Computed values

| Crystal | Method | Result |
|---|---|---|
| RbLaS2(0001) [R-3m]/BN(0001) [P63/mmc] heterostructure | r²SCAN+rVV10 with HSE06 band edges | valence band discontinuity ΔE_v (positive if higher in RbLaS2) 3.70 eV; conduction band discontinuity ΔE_c (positive if higher in RbLaS2) 1.61 eV |
| Pnma CaTiO3(100) on Pnma YAlO3(001) | r²SCAN+rVV10 with HSE06 band edges | valence band discontinuity ΔE_v (positive if higher in CaTiO3) -0.134 eV; conduction band discontinuity ΔE_c (positive if higher in CaTiO3) -3.56 eV |
| Cm AlGa3N4(010) [wurtzite (11-20)] on R3m BaTiO3(11-20) | r²SCAN+rVV10 with HSE06 band edges | valence band discontinuity ΔE_v (positive if higher in AlGa3N4) 1.40 eV; conduction band discontinuity ΔE_c (positive if higher in AlGa3N4) 1.46 eV |
| Ca3Ti2O7(110) [Cmc21]/MgAl2O4(111) [Fd-3m] heterostructure | r²SCAN+rVV10 with HSE06 band edges | valence band discontinuity ΔE_v (positive if higher in Ca3Ti2O7) -1.61 eV; conduction band discontinuity ΔE_c (positive if higher in Ca3Ti2O7) -4.85 eV |
| I4/mmm Ba2ZnN2(001) on F-43m GaAs(110), fit 2 | r²SCAN+rVV10 with HSE06 band edges | valence band discontinuity ΔE_v (positive if higher in Ba2ZnN2) 0.701 eV; conduction band discontinuity ΔE_c (positive if higher in Ba2ZnN2) 0.579 eV |
| I-42d AgAlS2(101) on P4mm BaTiO3(100) | r²SCAN+rVV10 with HSE06 band edges | valence band discontinuity ΔE_v (positive if higher in AgAlS2) 2.23 eV; conduction band discontinuity ΔE_c (positive if higher in AgAlS2) 2.14 eV |
| Ag2SeO4(011) [Fddd]/SrZrO3(001) [Pnma] heterostructure | r²SCAN+rVV10 with HSE06 band edges | valence band discontinuity ΔE_v (positive if higher in Ag2SeO4) -0.402 eV; conduction band discontinuity ΔE_c (positive if higher in Ag2SeO4) -3.67 eV |
| K2O(111) [Fm-3m]/SnO(001) [P4/nmm] heterostructure | r²SCAN+rVV10 with HSE06 band edges | valence band discontinuity ΔE_v (positive if higher in K2O) -0.258 eV; conduction band discontinuity ΔE_c (positive if higher in K2O) 2.71 eV |
| InGaSb2(100) [P-4m2] [zincblende (110)]/Cu2HgSiTe4(103) [I-42m] heterostructure, coincidence cell 3 | r²SCAN+rVV10 with HSE06 band edges | valence band discontinuity ΔE_v (positive if higher in InGaSb2) 0.464 eV; conduction band discontinuity ΔE_c (positive if higher in InGaSb2) -0.117 eV |
| LaOF(101) [P4/nmm]/CaZn2P2(0001) [P-3m1] heterostructure | r²SCAN+rVV10 with HSE06 band edges | valence band discontinuity ΔE_v (positive if higher in LaOF) -3.33 eV; conduction band discontinuity ΔE_c (positive if higher in LaOF) 1.56 eV |
| CaWO4(001) [I41/a]/ZrO2(100) [P42/nmc] heterostructure, coincidence cell 2 | r²SCAN+rVV10 with HSE06 band edges | valence band discontinuity ΔE_v (positive if higher in CaWO4) -1.02 eV; conduction band discontinuity ΔE_c (positive if higher in CaWO4) -1.13 eV |
| P63mc AlN(10-10) on P2/c ScTaO4(010) | r²SCAN+rVV10 with HSE06 band edges | valence band discontinuity ΔE_v (positive if higher in AlN) 1.74 eV; conduction band discontinuity ΔE_c (positive if higher in AlN) 1.59 eV |